Calculated properties

r2SCAN run on trigonal BeCd2Se3 [P3m1] finished: effective mass of electrons = 0.14 m_e
HSE06 run on Cd2Hg2SeS2Te [Pm], +1% uniaxial strain along [010] finished: calculated bandgap energy = 0.36 eV